Calculated properties

A rhodium interstitial defect in hexagonal gallium nitride (charge +2, spin 1/2, about Cs symmetry, nucleus: Ga with 4 N at 1.93 to 2.01 Å, 4.14 Å from the atom with the most spin, mean of 2 alike) was studied in r2SCAN on HSE06 geometries (remark: the isotropic part lacks core polarization; in a test radical the isotropic part was over 25% off the all-electron value), where its gallium-69 contact hyperfine constant equals 36.2 MHz and its anisotropic part (A∥ − a_iso)/2 of the ⁶⁹Ga hyperfine interaction equals 1.81 MHz.
Within DFT (r2SCAN), an O atom (bonded to 4 Zn; 3.16 Å from the defect) at interstitial H (charge -1; as a hydroxyl; nearest metals Zn at 2.4 Å, In at 2.6 Å, In at 2.7 Å, Ga at 2.9 Å and Zn at 2.9 Å) in amorphous In-Ga-Zn-O (In:Ga:Zn = 1:1:2) (remark: not checked against measurements; a learned potential made the glass; it may ionize in a larger cell; metals trap two of the electrons, and in HSE06 such forms are almost never as stable as charge +1; includes a lasting rearrangement of the glass; without the cell's charged background, about 0.2 eV higher per unit of positive charge; with the core hole its sign may differ) is found to have an initial-state oxygen 1s core-electron binding energy minus its mean value in the film without defects of 0.10 eV and a defect-induced initial-state shift in the O 1s binding energy of the same atom of -0.19 eV.
Within rev-vdW-DF2, the reaction Sc(N(CH3)2)3* → Sc(CH3NCH2)(N(CH3)2)2* + H* on Al/Sc-terminated Al3Sc(111) precovered with 3.4 CH3CH(CH2)CH3 per nm² (2.03 nm² of surface per periodic cell) (remark: this method missed its lab check on clean surfaces' barriers; it binds differently on the clean surface) is found to have a difference in gas-referenced transition-state energy between the covered and clean surfaces (covered − clean) of 2.71 eV.
An O atom (bonded to 3 Ga; 2.68 Å from the defect) at interstitial H (charge -1; as a hydroxyl; nearest metals Ga at 2.4 Å, Ga at 2.5 Å, Ga at 2.5 Å, Ga at 2.7 Å and Ga at 2.8 Å) in non-crystalline In-Ga oxide of metal composition In:Ga = 1:5 was studied in HSE06 on r2SCAN geometries (remark: such values missed their lab check; a learned potential made the glass; metals trap two of the electrons, and in HSE06 such forms are almost never as stable as charge +1), where its electric quadrupole coupling constant C_Q of the O-17 nucleus equals 6.71 MHz.
Within r2SCAN on HSE06 geometries, Be on Al's site in α-Al2O3 [R-3c] (charge +1, spin 1, about C1 symmetry, nucleus: O with 4 Al at 1.88 to 2.02 Å, 2.45 Å from the atom with the most spin) is found to have a ¹⁷O CQ of -1.18 MHz and an atomic spin population (Voronoi partitioning) of 0.167 electrons.
Within DD-PBE0 + transition-state theory with r2SCAN prefactors, interstitial H in non-crystalline Ga-Zn oxide of metal ratio Ga:Zn = 1:1 (sample-averaged) (remark: a learned potential made the glass; the activation energy is too high, to judge by measurements) is found to have a log₁₀(D / cm² s⁻¹) at 100 °C for EF = E_CBM, including trapping at q = -1 of -27.1 and a log₁₀(D / cm² s⁻¹) at 200 °C for EF = E_CBM, including trapping at q = -1 of -21.6.
Within rev-vdW-DF2, atomic I adsorbed on Al-terminated θ-CuAl2(001) precovered with 3.4 CH3CH(CH2)CH3 per nm² (1.46 nm² of surface per periodic cell) (remark: the surface itself rearranges) is found to have a shortest I–Al bond length between adsorbate and surface of 2.67 Å.
Within RPBE//rev-vdW-DF2, the reaction CH2N* → HCN* + H* on Pt(111) is found to have an activation energy (Ea) relative to the adsorbed reactant state of 1.11 eV.
The reaction HBr(g) → HBr(surface, split or whole) on otherwise bare amorphous InGaZnO4 slab carrying 7.7 adsorbed HBr per nm² (simulation cell with a 1.16 nm² cross-section parallel to the surface) was studied in HSE06//r2SCAN+rVV10 (remark: not checked against measurements; a rebuilt layer, which a real surface needn't reach; one patch of a glass that a learned potential made), where its mean differential reaction energy over the coverage step from 6.0 per nm² to this coverage equals -1.18 eV.
detachment of the CCHCHCHCHCH ring from Ru(cyclo[CCHCHCHCHCH])* on Ru(0001), with both the ring and Ru remaining adsorbed was studied in harmonic transition-state theory on optB88-vdW//rev-vdW-DF2 (remark: the same calculation in rev-vdW-DF2 missed its lab check on barriers; an adsorbate's ring lies on the surface, and has nearly left its metal), where its log₁₀ of the forward rate constant kf (s⁻¹) at 200 °C equals 9.3, its log₁₀ of the forward rate constant kf (s⁻¹) at 300 °C equals 10.0 and its log₁₀ of the forward rate constant kf (s⁻¹) at 400 °C equals 10.4.
Within r2SCAN+rVV10, a platinum interstitial defect in 2H-molybdenum ditelluride is found to have a shortest Pt–Te bond length, q = 0 of 2.50 Å.
Within ωB97M-V//r2SCAN+rVV10, the reaction Zr* + 4 F* + 4 Ga(NMe2)3(g) → Zr vacancy + Zr(NMe2)4(g) + 4 GaF(NMe2)2(g) at a top Zr atom (originally bonded to 6 F) on amorphous ZrF4 (a-ZrF4) (simulation cell with a 1.39 nm² cross-section parallel to the surface) (remark: r2SCAN+rVV10 missed its lab check on which materials etch; one site of one small amorphous model) is found to have a ΔE_overall per atom removed of 5.11 eV.
the breaking of the Si-O bond in Si(OH)3-OB(OH)3⁻ (a model cluster for borosilicate glass) by H2PO4⁻ in aqueous solution (associative pathway, 3 additional explicit waters, etchant concentration 1 mol/L) was studied in ωB97M-V/SMD//B3LYP-D4 (remark: this method missed its lab check; continuum solvation is poor at so high a charge), where its activation free energy at 25 °C (largest rise from the reactants or any earlier minimum) equals 51.9 kJ/mol, its log₁₀(k_TST/s⁻¹) per bond (25 °C, [etchant] = 1 M) equals 3.7 and its log_10 of the per-bond second-order Eyring rate constant (M⁻¹ s⁻¹) at 25 °C in the dilute limit equals 4.6.
the Al_Si substitutional defect near the Si3N4/Al0.25Ga0.75N interface, polar-face model (2.6 Å deep in a-Si3N4 beyond interface no. 1 (metal-polar Al0.25Ga0.75N(0001)), site bound to 4 N) was studied in TASK (remark: one site in one model; one charge is only metastable; the glass itself may hold the carrier; the defect moves or rebonds away from this site; the same calculation in HSE06 missed its lab check), where its 0/-1 CTL relative to the Al0.25Ga0.75N VBM equals 0.49 eV.
Within hybrid DFT (HSE06), substitutional In on an Si site near the amorphous SiO2/amorphous InGaZnO4 interface (2.1 Å deep in the a-SiO2 layer measured from interface 1, bonded to 4 O) (remark: one site in one model; includes a wider rearrangement of the stack; involves a charge at which the stack's own anions bond to each other; not converged with the cell's size; its depth differs with its charge; this method missed its lab check) is found to have a U_eff = E(q+1) + E(q−1) − 2E(q) at q = 0 of -0.11 eV.
Mo at the coincidence-site interface joining W(001) to TiN(001) (Γ = 1/0.80 atoms/nm², 8:9 interface supercell, twisted by 45°, TiN lattice strained -0.2% and -0.2%) was studied in RPBE (remark: not checked against measurements; an idealized interface, with no sites tried inside the TiN), where its energy change on moving the solute from a substitutional site in bulk W to the most stable segregation site equals -0.37 eV.